First-principles data

CaNi₃Si₂ (C2/m) was studied in r²SCAN, where its 3d-projected electron count per Ni site in the occupied bands equals 8.9, its centre of gravity of the occupied Ni 3d states with respect to the Fermi energy equals -2.25 eV, its 3p-projected electron count per Si site in the occupied bands equals 3.3 and its centre of gravity of the occupied Si 3p states with respect to the Fermi energy equals -3.68 eV.

Within r²SCAN, Ag2SnV3S6 (P-62m) is found to have a 4d-projected electron count per Ag site in the occupied bands of 9.8, a centre of gravity of the occupied Ag 4d states with respect to the Fermi energy of -4.39 eV, a 5s-projected electron count per Sn site in the occupied bands of 1.7, a centre of gravity of the occupied Sn 5s states with respect to the Fermi energy of -6.47 eV, a 5p-projected electron count per Sn site in the occupied bands of 2.5 and a centre of gravity of the occupied Sn 5p states with respect to the Fermi energy of -2.48 eV.

MnAlGe (Cm) was studied in r²SCAN, where its 4p-projected electron count per Ge site in the occupied bands equals 2.9 and its centre of gravity of the occupied Ge 4p states with respect to the Fermi energy equals -4.45 eV.

FeClF (P4₂/mmc) was studied in r2SCAN+U, where its 3d-projected electron count per Fe site in the occupied bands equals 6.2, its iron 3d band centre (filled states only, valence band top at zero) equals -3.15 eV, its 3p-projected electron count per Cl site in the occupied bands equals 5.6, its chlorine 3p band centre (filled states only, valence band top at zero) equals -3.07 eV, its 2p-projected electron count per F site in the occupied bands equals 5.7 and its fluorine 2p band centre (filled states only, valence band top at zero) equals -4.53 eV.

ScTa2Ru5B2 (Cmmm) was studied in r²SCAN, where its 3d-projected electron count per Sc site in the occupied bands equals 1.8, its centre of gravity of the occupied Sc 3d states with respect to the Fermi energy equals -2.02 eV, its 5d-projected electron count per Ta site in the occupied bands equals 3.7, its centre of gravity of the occupied Ta 5d states with respect to the Fermi energy equals -2.97 eV, its 4d-projected electron count per Ru site in the occupied bands equals 7.3 and its centre of gravity of the occupied Ru 4d states with respect to the Fermi energy equals -2.77 eV.

Within r²SCAN, ScZr₇ (Fm3̄m) is found to have a 3d-projected electron count per Sc site in the occupied bands of 1.8, a centre of gravity of the occupied Sc 3d states with respect to the Fermi energy of -1.21 eV, a 4d-projected electron count per Zr site in the occupied bands of 3.1 and a centre of gravity of the occupied Zr 4d states with respect to the Fermi energy of -1.34 eV.

Within r²SCAN, TiGeO₄ (I4̄m2) is found to have a 2p-projected electron count per O site in the occupied bands of 4.9 and an oxygen 2p band centre (filled states only, valence band top at zero) of -2.52 eV.

Within r2SCAN+rVV10, BaAg2AsSe4 (I222) is found to have a 4p-projected electron count per As site in the occupied bands of 2.8, a 4p-projected electron count per Se site in the occupied bands of 4.7 and a centre of gravity of the occupied Se 4p states with respect to the Fermi energy of -3.25 eV.

CaTiAs (P4/nmm) was studied in r²SCAN, where its 3d-projected electron count per Ti site in the occupied bands equals 3.1, its centre of gravity of the occupied Ti 3d states with respect to the Fermi energy equals -1.32 eV, its 4s-projected electron count per As site in the occupied bands equals 1.7, its centre of gravity of the occupied As 4s states with respect to the Fermi energy equals -11.45 eV, its 4p-projected electron count per As site in the occupied bands equals 4.5 and its centre of gravity of the occupied As 4p states with respect to the Fermi energy equals -3.47 eV.

Within r2SCAN+rVV10, Cs₃AgSe₂ (R3̄c) is found to have a 5p-projected electron count per Cs site in the occupied bands of 6.0, a cesium 5p band centre (filled states only, valence band top at zero) of -8.39 eV, a 4d-projected electron count per Ag site in the occupied bands of 9.8, a silver 4d band centre (filled states only, valence band top at zero) of -3.43 eV, a 4p-projected electron count per Se site in the occupied bands of 5.2 and a selenium 4p band centre (filled states only, valence band top at zero) of -0.80 eV.

C2H4K2N8O2 (P21/c) was studied in r2SCAN+rVV10, where its 2p-projected electron count per N site in the occupied bands equals 3.4, its nitrogen 2p band centre (filled states only, valence band top at zero) equals -3.58 eV, its 1s-projected electron count per H site in the occupied bands equals 0.4 and its hydrogen 1s band centre (filled states only, valence band top at zero) equals -6.37 eV.

Within r2SCAN+U, AgFeF₄ (Pmna) is found to have a 4d-projected electron count per Ag site in the occupied bands of 9.9, a silver 4d band centre (filled states only, valence band top at zero) of -1.03 eV, a 3d-projected electron count per Fe site in the occupied bands of 5.5, an iron 3d band centre (filled states only, valence band top at zero) of -6.84 eV, a 2p-projected electron count per F site in the occupied bands of 5.7 and a fluorine 2p band centre (filled states only, valence band top at zero) of -4.20 eV.